{"compound": "methylated a-SiO2 slab modeling SiOCH, bearing 2.8 Si-CH3 groups and 1.4 OH groups per nm²", "system": "reaction O-[C3H9Si]* + Cu(hfac)2 → O-Cu(hfac)* + [C3H9Si]hfac (Cu(hfac)2 = bis(hexafluoroacetylacetonato)copper) at a full inhibitor layer of (dimethylamino)trimethylsilane (bound by SiMe3(NMe2) + H* → SiC3H9* + C2H7N; 0.7 per nm²), 1.45 nm² supercell", "method": "optB88-vdW//r2SCAN+rVV10", "remark": "not checked against measurements; one patch of a glass that a learned potential made; the slab may have a lower form", "reaction energy (from the separated reactants to the adsorbed products) [eV]": -0.08, "reaction energy (from the separated reactants to the separated products) [eV]": 1.08}
{"compound": "bare W(110) surface", "system": "reaction SiH2(NEt2)2 → SiH(NEt2)2* + H* (SiH2(NEt2)2 = bis(diethylamino)silane) at a full inhibitor layer of aniline (bound by aniline → C6H6N* + ½ H2; 2.7 per nm²), less one molecule per cell,, 1.48 nm² supercell", "method": "rev-vdW-DF2//r2SCAN+rVV10", "remark": "not checked against measurements", "reaction energy (from the separated reactants to the adsorbed products) [eV]": -2.17}
{"compound": "HfO2 (amorphous, 6.7 surface F per nm²)", "system": "reaction Ru(tmm)(CO)3 → Ru(tmm)(CO)2* + CO (Ru(tmm)(CO)3 = tricarbonyl(trimethylenemethane)ruthenium) at a full inhibitor layer of butanethiol (bound by BuSH + F* → C4H9S* + HF; 4.2 per nm²), 1.19 nm² supercell", "method": "rev-vdW-DF2//r2SCAN+rVV10", "remark": "not checked against measurements; a surface atom is drawn up, over an unknown barrier; one patch of a glass that a learned potential made; the slab has a lower form", "reaction energy (from the separated reactants to the adsorbed products) [eV]": 2.40, "reaction energy (from the separated reactants to the separated products) [eV]": 2.42}
{"compound": "bare Cu(111) surface", "system": "reaction [C8H17S]* + RuO4 → [C8H17S]ORuO3* at a full inhibitor layer of 1-octanethiol (bound by OctSH → C8H17S* + ½ H2; 6.1 per nm²), 1.48 nm² supercell", "method": "optB88-vdW//r2SCAN+rVV10", "remark": "not checked against measurements", "reaction energy (from the separated reactants to the adsorbed products) [eV]": -0.40}
{"compound": "clean TiN(100)", "system": "reaction MoO2Cl2 → MoO2Cl* + Cl* at a full inhibitor layer of 1,2-ethanedithiol (bound by ethanedithiol → C2H5S2* + ½ H2; 3.4 per nm²), less one molecule per cell,, 1.78 nm² supercell", "method": "r2SCAN+rVV10", "remark": "not checked against measurements; other bonds change too; the reference layer relaxed to a lower form", "reaction energy (from the separated reactants to the adsorbed products) [eV]": -3.71}
{"compound": "a-MoO3 surface (4.1 OH nm⁻²) representing the native oxide of molybdenum", "system": "reaction O-H* + MoCl5 → O-MoCl4* + HCl at a full inhibitor layer of bis(dimethylamino)dimethylsilane (bound by SiMe2(NMe2)2 + H* → SiC4H12N* + C2H7N; 2.0 per nm²), less one molecule per cell,, 1.46 nm² supercell", "method": "r2SCAN+rVV10", "remark": "not checked against measurements; one patch of a glass that a learned potential made; the reference layer relaxed to a lower form", "reaction energy (from the separated reactants to the adsorbed products) [eV]": -1.10, "reaction energy (from the separated reactants to the separated products) [eV]": -0.81}
{"compound": "bare Pt(111) surface", "system": "reaction Ru(tmm)(CO)3 → Ru(tmm)(CO)2* + CO* (Ru(tmm)(CO)3 = tricarbonyl(trimethylenemethane)ruthenium) at a full inhibitor layer of acetic acid (bound by AcOH → C2H3O2* + ½ H2; 7.2 per nm²), less one molecule per cell,, 1.67 nm² supercell", "method": "rev-vdW-DF2//r2SCAN+rVV10", "remark": "not checked against measurements; a spectator ligand has slipped on or left its metal; a surface atom is drawn up, over an unknown barrier; includes a rearrangement of the surface; the inhibitors move aside, over an unknown barrier", "reaction energy (from the separated reactants to the adsorbed products) [eV]": 2.07}
{"compound": "β-Si3N4(0001) with 6.0 OH and 6.0 NH per nm², carrying the product of O-H* + RuCp2 → O-Ru(C5H5)* + CpH", "system": "reaction Ru(C5H5)* + H2 → RuH* + CpH, 1.50 nm² supercell", "method": "r2SCAN+rVV10", "remark": "not checked against measurements; the slab has a lower form", "reaction energy (from the separated reactants to the separated products) [eV]": 2.64}
{"compound": "bare Rh(111) surface", "system": "reaction Hf(NMe2)4 → C8H23HfN4* + H* (by C-H scission; Hf(NMe2)4 = tetrakis(dimethylamido)hafnium) at a full inhibitor layer of aniline (bound by aniline → C6H6N* + ½ H2; 3.0 per nm²), 0.99 nm² supercell", "method": "r2SCAN+rVV10", "remark": "not checked against measurements; a product has no bond to the surface, and might desorb; r2SCAN+rVV10's magnetism here may be an artefact", "reaction energy (from the separated reactants to the adsorbed products) [eV]": -0.25}
{"compound": "Si0.5Ge0.5(100)-(2×1) with the dangling bond of each dimer atom saturated by one H", "system": "reaction Si-H* + Si3H8 → Si-SiH(SiH3)2* + H2, 1.22 nm² supercell", "method": "optB88-vdW//r2SCAN+rVV10", "remark": "not checked against measurements; one random arrangement of the alloy", "reaction energy (from the separated reactants to the adsorbed products) [eV]": -0.71, "reaction energy (from the separated reactants to the separated products) [eV]": -0.62, "desorption energy of the gaseous product [eV]": 0.09}
{"compound": "Si(100)-(2×1), with one H on each dimer atom, carrying the product of MoOCl4 → MoOCl3* + Cl* (opening one of the surface's Si-Si bonds)", "system": "reaction MoCl3(μ-O)* + H2 → MoHCl2(μ-O)* + HCl, 1.18 nm² supercell", "method": "rev-vdW-DF2//r2SCAN+rVV10", "remark": "not checked against measurements; the precursor's own reaction is doubtful", "reaction energy (from the separated reactants to the separated products) [eV]": 0.95}
{"compound": "bare Mo(110) surface", "system": "reaction [C4H9S]* + InCp → C5H5* + [C4H9S]In (InCp = (cyclopentadienyl)indium) at a full inhibitor layer of butanethiol (bound by BuSH → C4H9S* + ½ H2; 5.9 per nm²), less one molecule per cell,, 1.54 nm² supercell", "method": "optB88-vdW//r2SCAN+rVV10", "remark": "not checked against measurements", "reaction energy (from the separated reactants to the separated products) [eV]": 2.03}
{"compound": "bare Ir(111) surface", "system": "reaction C4H9S* → C4H9* + S* at a full inhibitor layer of butanethiol (bound by BuSH → C4H9S* + ½ H2; 5.7 per nm²), 1.59 nm² supercell", "method": "rev-vdW-DF2//r2SCAN+rVV10", "remark": "r2SCAN+rVV10 missed its lab check on layers' densities and losses; the products may lie far above their lowest places", "reaction energy (to the adsorbed products) [eV]": 0.13}
{"compound": "hydrogen-terminated 4H-SiC(0001) surface with one H bonded to each topmost Si", "system": "reaction Si-H* + Hf(OtBu)4 → Si-Hf(OtBu)3* + tBuOH (Hf(OtBu)4 = tetrakis(tert-butoxo)hafnium), 1.56 nm² supercell", "method": "HSE06-D3(BJ)//r2SCAN+rVV10", "remark": "not checked against measurements; on the hexagonally stacked one of this polytype's two terraces", "reaction energy (from the separated reactants to the separated products) [eV]": 0.54}
{"compound": "clean NiAl(110)", "system": "reaction C4H9S* → C4H9* + S* at a full inhibitor layer of butanethiol (bound by BuSH → C4H9S* + ½ H2; 6.5 per nm²), 0.92 nm² supercell", "method": "rev-vdW-DF2//r2SCAN+rVV10", "remark": "r2SCAN+rVV10 missed its lab check on layers' densities and losses; the products may lie far above their lowest places", "reaction energy (to the adsorbed products) [eV]": 0.58}
{"compound": "bare CoSi2(111), ending in a Si-Co-Si trilayer", "system": "reaction [C6H6N]* + MoCl5 → Cl* + [C6H6N]MoCl4 at a full inhibitor layer of aniline (bound by aniline → C6H6N* + H*; 3.6 per nm²), less one molecule per cell,, 1.10 nm² cell", "method": "r2SCAN+rVV10", "remark": "not checked against measurements", "reaction energy (from the separated reactants to the separated products) [eV]": -0.38}